Formula  Space group  System  Functional  Remark  Energy of substitution [eV]
Pd2Au7  P-31m  Ni substituting for Au (next to 6 Au and 6 Pd), 1 in 21  PET-OMat-S (machine-learned potential)  -  0.55
In3Al5P8  R3m  S substituting for P (site 1 of 8), 1 in 24  r2SCAN+SOC  doubtful: it includes the strain energy of another functional's geometry  0.36
MoSi2-type Cr2Al  -  Hf substitutional on Cr, 1-in-18 replacement  LDA  doubtful: it includes the strain energy of another functional's geometry  1.37
WTiMo2S8  No. 25  Re substitutional on Mo (site 2 of 2), 1-in-4 replacement  MS0  doubtful: it includes the strain energy of another functional's geometry  0.41
Ti3GeN2  P63/mmc  C substituting for N, 1 in 16  PBEsol  -  1.73
TiTaRuCo  No. 47  Mn substitutional on Ta, 1-in-8 replacement  TM  doubtful: it includes the strain energy of another functional's geometry  0.10
BaCu  R-3m  La substituting for Ba, 1 in 14  LDA  doubtful: it includes the strain energy of another functional's geometry  0.11
La2Pt6PdB  No. 166  Ba substitutional on La, 1-in-8 replacement  rMS-RPBEl  doubtful: it includes the strain energy of another functional's geometry  1.51